{"compound": "wurtzite GaN", "system": "Sc atom occupying a Ga lattice site next to a N self-interstitial, charge +1, spin 1, about Cs symmetry, nucleus: Ga with 4 N at 1.90 to 1.98 Å, 2.71 Å from the atom with the most spin, mean of 2 alike", "method": "DD-PBE0 on HSE06 geometries", "remark": "the isotropic part lacks core polarization", "isotropic hf interaction constant a of ⁶⁹Ga [MHz]": 57.1, "b(⁶⁹Ga) (axial hf term, A∥ = a + 2b) [MHz]": 11.9}